| crystal | theory | remark | result |
|---|---|---|---|
| molybdenum disilicide–germanium(001) interface | r²SCAN with HSE06 band edges | - | Schottky barrier Φ$_{n}$ 0.68 eV; Schottky barrier Φ$_{p}$ -0.03 eV |
| film of a-Ba$_{2}$La$_{2}$O$_{5}$ on 4H-SiC | r²SCAN with hybrid band edges | a learned potential made the glass; this method failed a lab check: barrier for electrons | conduction band offset (CBO, Ba$_{2}$La$_{2}$O$_{5}$ relative to 4H-SiC) -0.33 eV |
| ScPd–germanium(001) interface | r²SCAN with HSE06 band edges | this method failed its lab check | Schottky barrier Φ$_{n}$ 0.23 eV; Schottky barrier Φ$_{p}$ 0.42 eV |
| palladium monogermanide–AlGaN$_{2}$(10-10) interface | r²SCAN with HSE06 band edges | this method failed its lab check | Schottky barrier Φ$_{n}$ 2.10 eV; Schottky barrier Φ$_{p}$ 2.08 eV |
| fluorite-type nickel disilicide (111) on top of trigonal CaZn$_{2}$As$_{2}$(0001) | r²SCAN+rVV10 with HSE06 band edges | this method failed a lab check: a barrier's change between two metals on one substrate | Schottky barrier Φ$_{n}$ 1.03 eV; Schottky barrier Φ$_{p}$ 0.18 eV |
| titanium nitride (001) on a magnesium oxide (001) (rock salt type) substrate | r²SCAN+rVV10 with HSE06 band edges | - | Schottky barrier Φ$_{n}$ 2.78 eV |
| YIn–H-terminated diamond(111) interface | r²SCAN with HSE06 band edges | this method failed its lab check | Schottky barrier Φ$_{n}$ 3.04 eV; Schottky barrier Φ$_{p}$ 2.26 eV |
| β-W(110) on top of trigonal tellurium(10-10) | r²SCAN+rVV10 with HSE06 band edges | this method failed a lab check: a barrier's change between two metals on one substrate | Schottky barrier Φ$_{n}$ 0.38 eV; Schottky barrier Φ$_{p}$ 0.04 eV |
| δ-Ni$_{2}$Si(001) on top of monoclinic Cu$_{2}$SiS$_{3}$(010) | r²SCAN+rVV10 with HSE06 band edges | this method failed a lab check: a barrier's change between two metals on one substrate | Schottky barrier Φ$_{n}$ 1.66 eV; Schottky barrier Φ$_{p}$ 0.84 eV |
| tetragonal dizirconium silicide (101) on top of orthorhombic Ge$_{2}$ON$_{2}$(110) | r²SCAN+rVV10 with HSE06 band edges | this method failed a lab check: a barrier's change between two metals on one substrate | Schottky barrier Φ$_{n}$ 1.42 eV; Schottky barrier Φ$_{p}$ 3.04 eV |
| LaZn$_{5}$–4H-SiC(0001) interface | r²SCAN with HSE06 band edges | this method failed its lab check | Schottky barrier Φ$_{n}$ 1.14 eV; Schottky barrier Φ$_{p}$ 2.00 eV |
| orthorhombic Nb$_{3}$B$_{4}$(001) on top of monoclinic indium tantalate (010) | r²SCAN+rVV10 with HSE06 band edges | this method failed a lab check: a barrier's change between two metals on one substrate | Schottky barrier Φ$_{n}$ 0.75 eV; Schottky barrier Φ$_{p}$ 4.60 eV |
| hexagonal tungsten mononitride (0001) on top of paraelectric barium aluminate (0001) | r²SCAN+rVV10 with HSE06 band edges | this method failed a lab check: a barrier's change between two metals on one substrate | Schottky barrier Φ$_{n}$ 1.44 eV; Schottky barrier Φ$_{p}$ 4.19 eV |
| antimony(0001) contact to indium monoselenide monolayer | r²SCAN+rVV10 with HSE06 band edges | this method failed a lab check: a barrier's change between two contacts, against spectra | Schottky barrier Φ$_{n}$ 0.469 eV; Schottky barrier Φ$_{p}$ 1.943 eV |
| Pt$_{3}$Zn–gallium antimonide (001) interface | r²SCAN with HSE06 band edges | this method failed its lab check | Schottky barrier Φ$_{n}$ 0.33 eV; Schottky barrier Φ$_{p}$ 0.21 eV |
| P63/mmc Zr3Al3C5(0001) on P63/m Si3N4(10-10) | r²SCAN+rVV10 with HSE06 band edges | this method failed a lab check: a barrier's change between two metals on one substrate | Schottky barrier Φ$_{n}$ 3.28 eV; Schottky barrier Φ$_{p}$ 2.51 eV |
| nickel monoboride–zinc oxide (0001) interface | r²SCAN with HSE06 band edges | this method failed its lab check | Schottky barrier Φ$_{n}$ -0.55 eV; Schottky barrier Φ$_{p}$ 3.05 eV |
| hexagonal tantalum disilicide (0001) on top of rhombohedral ZnPtF$_{6}$(01-12) | r²SCAN+rVV10 with HSE06 band edges | this method failed a lab check: a barrier's change between two metals on one substrate | Schottky barrier Φ$_{n}$ 0.98 eV; Schottky barrier Φ$_{p}$ 3.28 eV |
| titanium aluminide–cadmium selenide (0001) interface | r²SCAN with HSE06 band edges | this method failed a lab check: a barrier's change between two contacts on one III–V crystal; this method failed a lab check: a barrier's change between two nitrides or other such compounds on Si or Ge | Schottky barrier Φ$_{n}$ -0.25 eV; Schottky barrier Φ$_{p}$ 1.66 eV |
| film of a-B$_{0.5}$Si$_{0.5}$O$_{0.7}$N$_{0.7}$ on 4H-SiC | r²SCAN with hybrid band edges | a learned potential made the glass; this method failed a lab check: barrier for electrons | conduction band offset (CBO, B$_{0.5}$Si$_{0.5}$O$_{0.7}$N$_{0.7}$ relative to 4H-SiC) 2.837 eV |
| L12 ScRh$_{3}$(100) on top of chalcopyrite copper indium telluride (001) | r²SCAN+rVV10 with HSE06 band edges | this method failed a lab check: a barrier's change between two metals on one substrate | Schottky barrier Φ$_{n}$ 0.51 eV; Schottky barrier Φ$_{p}$ 0.32 eV |
| Zr$_{5}$Si$_{3}$–6H-SiC(0001) interface | r²SCAN with HSE06 band edges | this method failed its lab check | Schottky barrier Φ$_{n}$ 0.74 eV; Schottky barrier Φ$_{p}$ 2.17 eV |
| gadolinium–aluminum nitride (0001) interface | r²SCAN with HSE06 band edges | this method failed its lab check; 4f levels left out | Schottky barrier Φ$_{n}$ 1.24 eV; Schottky barrier Φ$_{p}$ 4.37 eV |
| niobium diselenide contact to indium monoselenide monolayer | r²SCAN+rVV10 with HSE06 band edges | this method failed a lab check: a barrier's change between two contacts, against spectra | Schottky barrier Φ$_{n}$ 1.529 eV; Schottky barrier Φ$_{p}$ 0.883 eV |